{"compound": "Al₃NO₇", "space_group": "R3m", "method": "DFT-PBEsol", "VRH shear modulus G [GPa]": 63.16, "Hill Young's modulus EH [GPa]": 162.9, "C11 [GPa]": 225.4, "C12 [GPa]": 106.2, "C13 [GPa]": 67.43}
{"compound": "Y₃Fe₃Sn", "space_group": "Cmcm", "method": "MACE-MPA-0 (machine-learned potential)", "VRH shear modulus G [GPa]": 36.11, "Hill Young's modulus EH [GPa]": 92.52, "ν (Hill average)": 0.281, "aggregate compressional wave velocity VP [km s⁻¹]": 4.344, "isotropic aggregate VS [km s⁻¹]": 2.396, "Debye temperature (elastic) [K]": 288.8}
{"compound": "Pb2Hg3SSe4", "space_group": "R3m", "method": "MACE-MPA-0 (machine-learned potential)", "VRH shear modulus G [GPa]": 10.90, "Hill Young's modulus EH [GPa]": 29.66, "C11 [GPa]": 54.96, "C12 [GPa]": 26.45, "C13 [GPa]": 25.14, "C33 [GPa]": 54.27}
{"compound": "CoMoAs2", "space_group": "P63/mmc", "method": "MACE-MPA-0 (machine-learned potential)", "VRH shear modulus G [GPa]": 88.63, "Hill Young's modulus EH [GPa]": 228.4, "C11 [GPa]": 248.0, "C12 [GPa]": 116.3, "C13 [GPa]": 144.9, "C33 [GPa]": 347.6}
{"compound": "RuRhCo", "space_group": "P3m1", "method": "PET-OMat-S (machine-learned potential)", "VRH shear modulus G [GPa]": 124.0, "Hill Young's modulus EH [GPa]": 309.6, "C11 [GPa]": 394.2, "C12 [GPa]": 118.3, "C13 [GPa]": 106.1, "C33 [GPa]": 392.7}
{"compound": "Y₄Pd₂ZnGa", "space_group": "R3̄m", "system": "on the lattice of Y4Cu2ZnGa", "method": "PET-OMat-S (machine-learned potential)", "VRH shear modulus G [GPa]": 22.88, "Hill Young's modulus EH [GPa]": 62.52, "C11 [GPa]": 113.3, "C12 [GPa]": 62.88, "C13 [GPa]": 58.79, "C33 [GPa]": 112.8}
{"compound": "BaCaSn₂O₆", "space_group": "P4/mmm", "method": "rigid-ion Morse (force field)", "VRH shear modulus G [GPa]": 89.57, "Hill Young's modulus EH [GPa]": 225.5, "C11 [GPa]": 283.0, "C12 [GPa]": 96.57, "C13 [GPa]": 89.28, "C33 [GPa]": 286.3}
{"compound": "La₂GeBr₂", "space_group": "P3̄m1", "method": "vdW-DF-C09", "VRH shear modulus G [GPa]": 17.33, "Hill Young's modulus EH [GPa]": 44.17, "C11 [GPa]": 72.86, "C12 [GPa]": 27.36, "C13 [GPa]": 22.47}
{"compound": "NbB₂", "space_group": "P6₃/mmc", "measured": "NbB2 (P6/mmm): Debye temperature 720 K (300 K)", "method": "DFT-HSE06", "remark": "doubtful", "VRH shear modulus G [GPa]": 243.0, "C12 [GPa]": 124.8, "ν (Hill average)": 0.170, "aggregate compressional wave velocity VP [km s⁻¹]": 9.689, "isotropic aggregate VS [km s⁻¹]": 6.109, "Debye temperature (elastic) [K]": 937.4}
{"compound": "NbMoRuIr5", "space_group": "Pmm2", "method": "PET-OMAD-S (machine-learned potential)", "VRH shear modulus G [GPa]": 199.7, "Hill Young's modulus EH [GPa]": 493.4, "ν (Hill average)": 0.235, "aggregate compressional wave velocity VP [km s⁻¹]": 5.645, "isotropic aggregate VS [km s⁻¹]": 3.322, "Debye temperature (elastic) [K]": 451.1}
{"compound": "Co₂As", "space_group": "I4/mmm", "method": "DFT-HSE06", "VRH shear modulus G [GPa]": 103.9, "Hill Young's modulus EH [GPa]": 268.1, "Γ-point frequency of the computational cell's topmost phonon branch [cm⁻¹]": 338.8, "ν (Hill average)": 0.290, "aggregate compressional wave velocity VP [km s⁻¹]": 6.368, "isotropic aggregate VS [km s⁻¹]": 3.462}
{"compound": "CdZn₃Se₃Te", "space_group": "Ima2", "method": "PET-MAD-S 1.6+D3(BJ) (machine-learned potential)", "VRH shear modulus G [GPa]": 23.71, "Hill Young's modulus EH [GPa]": 62.23, "Γ-point frequency of the computational cell's topmost phonon branch [cm⁻¹]": 215.0, "relative energy vs. R3m ordering [meV atom⁻¹]": 3.633, "ν (Hill average)": 0.312, "aggregate compressional wave velocity VP [km s⁻¹]": 3.954}
{"compound": "HfCo₄Ga₃", "space_group": "I4/mmm", "method": "PET-OMat-S (machine-learned potential)", "VRH shear modulus G [GPa]": 47.14, "Hill Young's modulus EH [GPa]": 129.1, "C11 [GPa]": 258.0, "C12 [GPa]": 72.23, "C13 [GPa]": 159.6, "C33 [GPa]": 182.0}
{"compound": "HfRuCl6", "space_group": "P-31m", "method": "rev-vdW-DF2", "VRH shear modulus G [GPa]": 8.80, "Hill Young's modulus EH [GPa]": 22.19, "C11 [GPa]": 22.16, "C12 [GPa]": 5.31, "C13 [GPa]": 6.61}
{"compound": "MgTaBi", "space_group": "P4/nmm", "system": "on the lattice of MgHfBi", "method": "PET-OMat-S (machine-learned potential)", "VRH shear modulus G [GPa]": 19.89, "Hill Young's modulus EH [GPa]": 52.49, "C11 [GPa]": 92.53, "C12 [GPa]": 76.58, "C13 [GPa]": 27.43, "C33 [GPa]": 47.02}
{"compound": "BaSrZr₃O₈", "space_group": "Cm", "method": "MACE-MPA-0 (machine-learned potential)", "VRH shear modulus G [GPa]": 37.86, "Hill Young's modulus EH [GPa]": 100.7, "ν (Hill average)": 0.329, "aggregate compressional wave velocity VP [km s⁻¹]": 5.552, "isotropic aggregate VS [km s⁻¹]": 2.800, "Debye temperature (elastic) [K]": 366.6}
{"compound": "SrPdAs2O6", "space_group": "R3m", "method": "MACE-MPA-0 (machine-learned potential)", "VRH shear modulus G [GPa]": 17.01, "Hill Young's modulus EH [GPa]": 46.25, "ν (Hill average)": 0.359, "aggregate compressional wave velocity VP [km s⁻¹]": 4.283, "isotropic aggregate VS [km s⁻¹]": 2.009, "Debye temperature (elastic) [K]": 260.2}
{"compound": "KTmSe₂", "space_group": "R3̄m", "method": "SevenNet-l3i5 (machine-learned potential)", "VRH shear modulus G [GPa]": 21.68, "Hill Young's modulus EH [GPa]": 54.53, "C11 [GPa]": 73.73, "C12 [GPa]": 21.68, "C13 [GPa]": 21.88, "C33 [GPa]": 60.35}
{"compound": "SrLiP", "space_group": "P63/mmc", "method": "MACE-MPA-0 (machine-learned potential)", "VRH shear modulus G [GPa]": 32.25, "Hill Young's modulus EH [GPa]": 78.45, "C11 [GPa]": 99.86, "C12 [GPa]": 26.89, "C13 [GPa]": 24.95, "C33 [GPa]": 68.30}
{"compound": "Fe₃CoPdNi", "space_group": "P3m1", "method": "PET-OMat-S (machine-learned potential)", "VRH shear modulus G [GPa]": 48.92, "Hill Young's modulus EH [GPa]": 133.8, "C11 [GPa]": 276.7, "C12 [GPa]": 125.8, "C13 [GPa]": 100.5, "C33 [GPa]": 301.5}
{"compound": "CaSnS₃", "space_group": "Cmcm", "system": "on the lattice of SrSnS3", "method": "PET-MAD-S 1.6 (machine-learned potential)", "VRH shear modulus G [GPa]": 28.21, "Hill Young's modulus EH [GPa]": 70.67, "ν (Hill average)": 0.253, "aggregate compressional wave velocity VP [km s⁻¹]": 4.829, "isotropic aggregate VS [km s⁻¹]": 2.778, "Debye temperature (elastic) [K]": 322.2}
{"compound": "Ta₄Ru", "space_group": "I4/m", "method": "PET-OMat-S (machine-learned potential)", "VRH shear modulus G [GPa]": 69.32, "Hill Young's modulus EH [GPa]": 187.8, "C11 [GPa]": 299.5, "C12 [GPa]": 169.7, "C13 [GPa]": 173.3, "C33 [GPa]": 310.3}
{"compound": "Lu2ScInN", "space_group": "P4/mmm", "method": "PET-OMat-S (machine-learned potential)", "VRH shear modulus G [GPa]": 74.45, "Hill Young's modulus EH [GPa]": 177.7, "C11 [GPa]": 195.0, "C12 [GPa]": 42.80, "C13 [GPa]": 52.23, "C33 [GPa]": 186.1}
{"compound": "Sc₄AsTe₄", "space_group": "I4/m", "method": "MACE-MPA-0 (machine-learned potential)", "VRH shear modulus G [GPa]": 31.02, "Hill Young's modulus EH [GPa]": 75.90, "C11 [GPa]": 87.87, "C12 [GPa]": 21.47, "C13 [GPa]": 19.31, "C33 [GPa]": 118.6}
{"compound": "Rb₂CaBr₂I₂", "space_group": "I4/mmm", "system": "on the lattice of Rb2CaCl2I2", "method": "PET-MAD-S 1.6 (machine-learned potential)", "VRH shear modulus G [GPa]": 7.44, "Hill Young's modulus EH [GPa]": 20.18, "C11 [GPa]": 62.68, "C12 [GPa]": 14.17, "C13 [GPa]": 8.09, "C33 [GPa]": 34.69}
{"compound": "AgAuZnSiTe₄", "space_group": "I4̄", "method": "PET-MAD-S 1.6 (machine-learned potential)", "VRH shear modulus G [GPa]": 17.64, "Hill Young's modulus EH [GPa]": 47.31, "C11 [GPa]": 61.02, "C12 [GPa]": 41.53, "C13 [GPa]": 42.80, "C33 [GPa]": 71.13}
{"compound": "Pt₄PdNi₅", "space_group": "P4/mmm", "method": "DFT-PBEsol", "VRH shear modulus G [GPa]": 102.2, "Hill Young's modulus EH [GPa]": 268.9, "C11 [GPa]": 400.2, "C12 [GPa]": 153.5, "C13 [GPa]": 196.2, "C33 [GPa]": 300.6}
{"compound": "GaAl₄As₄Sb", "space_group": "Imm2", "method": "MACE-MPA-0 (machine-learned potential)", "VRH shear modulus G [GPa]": 31.67, "Hill Young's modulus EH [GPa]": 82.79, "ν (Hill average)": 0.307, "empirical-model Hv [GPa]": 4.782, "aggregate compressional wave velocity VP [km s⁻¹]": 5.294, "isotropic aggregate VS [km s⁻¹]": 2.792}
{"compound": "MgGa₂Se₂S₂", "space_group": "C2", "method": "MACE-MPA-0+D3(BJ) (machine-learned potential)", "VRH shear modulus G [GPa]": 21.15, "Hill Young's modulus EH [GPa]": 54.91, "ν (Hill average)": 0.298, "aggregate compressional wave velocity VP [km s⁻¹]": 4.311, "isotropic aggregate VS [km s⁻¹]": 2.313, "Debye temperature (elastic) [K]": 269.8}
{"compound": "MnCuZn₆", "space_group": "Fm3̄m", "method": "MACE-MPA-0 (machine-learned potential)", "remark": "not the ground state", "VRH shear modulus G [GPa]": 36.25, "Hill Young's modulus EH [GPa]": 95.79, "C11 [GPa]": 117.3, "C12 [GPa]": 75.15, "C44 [GPa]": 52.14, "ν (Hill average)": 0.321}
{"compound": "NaIn₂TiCl₆", "space_group": "R3̄", "method": "PET-OMat-S (machine-learned potential)", "VRH shear modulus G [GPa]": 5.08, "Hill Young's modulus EH [GPa]": 13.81, "ν (Hill average)": 0.358, "aggregate compressional wave velocity VP [km s⁻¹]": 2.732, "isotropic aggregate VS [km s⁻¹]": 1.285, "Debye temperature (elastic) [K]": 142.3}
{"compound": "KNaSrCaCl₆", "space_group": "R3", "method": "MACE-MPA-0 (machine-learned potential)", "VRH shear modulus G [GPa]": 9.23, "Hill Young's modulus EH [GPa]": 24.24, "C11 [GPa]": 33.39, "C12 [GPa]": 16.03, "C13 [GPa]": 16.60, "C33 [GPa]": 29.48}